DFT results

DD-PBE0 predicts that diffusion of the interstitial H along the Σ5 (310)[001] symmetric tilt grain boundary in diamond-cubic Si (charge 0) (remark: not checked against measurements; its electronic state is unsure) has a defect segregation energy E_seg, referenced to the same defect in bulk silicon (negative if bound) of -0.47 eV.